DFT results

Calculations on a $\mathrm{C_{N}}$-$\mathrm{Be_{B}}$ pair in h-BN [P6$_3$/mmc] (at the measured lattice, charge 0, spin 1, about C2v symmetry, nucleus: B with 2 N at 1.42 to 1.44 Å and 1 C at 1.50 Å, 1.5 Å from the atom with the most spin, mean of 2 alike) with HSE06 (remark: the ground state is unsure; in a test radical the isotropic part was over 25% off the all-electron value) yield a smallest-magnitude principal value of the ¹¹B hyperfine tensor of -2.70 MHz, a middle ¹¹B hyperfine tensor eigenvalue (ordered by magnitude) of -12.7 MHz, a principal ¹¹B hyperfine coupling constant with the largest absolute value of -13.7 MHz and a part of the ¹¹B hyperfine constant a$_{iso}$ due to core-electron spin polarization of -0.80 MHz.